ZrNi2Si2 in I4/mmm ((100) top surface, current along [010], single crystal with fully diffuse surfaces) was studied in r2SCAN + a Boltzmann size-effect model (remark: not checked against measurements; its bulk resistivity comes from a calculation that missed its lab check), where its thin-film resistivity at 295 K (5 nm thick) equals 27.1 μΩ cm, its thin-film resistivity at 295 K (10 nm thick) equals 21.5 μΩ cm and its thin-film resistivity at 295 K (20 nm thick) equals 18.5 μΩ cm.
Within r2SCAN + SOC + a Boltzmann size-effect model, B19 AuCd in #51 (Fuchs–Sondheimer p = 0, no grain-boundary scattering, averaged over orientations) (remark: not checked against measurements; its bulk resistivity comes from a calculation that missed its lab check) is found to have a thin-film resistivity at 295 K (5 nm thick) of 18.6 μΩ cm, a thin-film resistivity at 295 K (10 nm thick) of 14.2 μΩ cm, a thin-film resistivity at 295 K (20 nm thick) of 11.8 μΩ cm and a thin-film resistivity at 295 K (50 nm thick) of 10.4 μΩ cm.
Within r2SCAN + a Boltzmann size-effect model, YAu2Si2 in #139 (J ∥ [010] on (100), single crystal, Fuchs-Sondheimer-type diffuse surfaces with p = 0) (remark: not checked against measurements; its bulk resistivity comes from a calculation that missed its lab check) is found to have a thin-film resistivity at 295 K (5 nm thick) of 38.1 μΩ cm, a thin-film resistivity at 295 K (10 nm thick) of 28.4 μΩ cm and a thin-film resistivity at 295 K (20 nm thick) of 23.3 μΩ cm.
Ta3B2 in #127 (Fuchs–Sondheimer p = 0, no grain-boundary scattering, averaged over orientations) was studied in PBEsol + a Boltzmann size-effect model (remark: not checked against measurements; its bulk resistivity comes from a calculation that missed its lab check), where its thin-film resistivity at 295 K (5 nm thick) equals 22.8 μΩ cm, its thin-film resistivity at 295 K (10 nm thick) equals 16.2 μΩ cm, its thin-film resistivity at 295 K (20 nm thick) equals 12.6 μΩ cm and its thin-film resistivity at 295 K (50 nm thick) equals 10.3 μΩ cm.